When Rh$_\text{Al}^{×}$ (8-fold site) in Rh$_5$CuAl$_4$ [No. 123] (relative to the pure elements, supercell of 40 atoms) is calculated with r²SCAN+SOC (remark: doubtful: it includes the strain energy of another functional's geometry), the formation enthalpy is 3.53 eV. We ran HSE06 on Vac$_\text{Al}^{×}$ (site 1 of 6) in Ir$_3$RhAl$_6$ [No. 156] (relative to the pure elements, supercell of 30 atoms) (remark: doubtful: it includes the strain energy of another functional's geometry) and found that its formation enthalpy is 3.45 eV. When Ni$_\text{Pd}^{×}$ in RhPdNiAl [No. 216] (relative to the pure elements, supercell of 32 atoms) is calculated with HSE06 (remark: doubtful: it includes the strain energy of another functional's geometry), the formation enthalpy is -2.71 eV. We ran PBEsol+D3 on a neutral Ga vacancy (site 2 of 3) in InGa6P7 [P1] (28-atom cell, from the pure elements) (remark: doubtful: it includes the strain energy of another functional's geometry) and found that its formation enthalpy is 4.42 eV. When Ti$_\text{Hf}^{×}$ in Hf$_2$TiV$_2$Se$_{10}$ [No. 164] (relative to the pure elements, supercell of 45 atoms) is calculated with r²SCAN+D3(BJ) (remark: doubtful: it includes the strain energy of another functional's geometry), the formation enthalpy is 0.73 eV. When a neutral W vacancy (8-fold site) in Ta5W4Pd [P4/mmm] (40-atom cell, from the pure elements) is calculated with r2SCAN, the formation enthalpy is 3.37 eV. When a neutral Zn vacancy (site 1 of 3) in CdHg2Zn3Te6 [Cm] (36-atom cell, from the pure elements) is calculated with r²SCAN+D3(BJ)-ATM+SOC (remark: doubtful: it includes the strain energy of another functional's geometry), the formation enthalpy is 2.22 eV. When B$_\text{i}^{×}$ in Ta$_2$VN$_3$ [No. 187] (relative to the pure elements, supercell of 24 atoms) is calculated with PBEsol, the formation enthalpy is 5.20 eV. We ran PBEsol on Ag$_\text{i}^{×}$ in AgCuF$_6$ [No. 149] (relative to the pure elements, supercell of 24 atoms) and found that its formation enthalpy is -0.67 eV. We ran PET-OMAD-S (machine-learned potential) on B$_\text{i}^{×}$ in Zr$_3$TiMoC$_5$ [No. 8] (relative to the pure elements, supercell of 30 atoms) and found that its formation enthalpy is 0.58 eV. When As$_\text{S}^{×}$ (6-fold site) in Bi$_4$As$_2$S$_3$ [No. 164] (relative to the pure elements, supercell of 36 atoms) is calculated with r²SCAN+D4, the formation enthalpy is 1.69 eV. We ran r²SCAN+SOC on La$_\text{Ag}^{×}$ in LaAgIn$_5$ [No. 123] (relative to the pure elements, supercell of 28 atoms) (remark: doubtful: it includes the strain energy of another functional's geometry) and found that its formation enthalpy is 1.70 eV. We ran PBEsol on a neutral Au vacancy (site 4 of 4) in Au4AgCu2Sn5 [P3m1] (36-atom cell, from the pure elements) and found that its formation enthalpy is 0.79 eV. We ran PET-OMAD-S (machine-learned potential) on a neutral Nb interstitial in Ba3YNb2O9 [P-3m1] (30-atom cell, from the pure elements) and found that its formation enthalpy is 5.94 eV. We ran PBEsol on Vac$_\text{Ag}^{×}$ (10-fold site) in Ag$_6$ZnSn$_2$ [No. 71] (relative to the pure elements, supercell of 27 atoms) and found that its formation enthalpy is 0.69 eV. When Vac$_\text{Sr}^{×}$ (12-fold site) in Sr$_4$Nb$_3$O$_{10}$ [No. 139] (relative to the pure elements, supercell of 34 atoms) is calculated with r2SCAN, the formation enthalpy is 2.19 eV.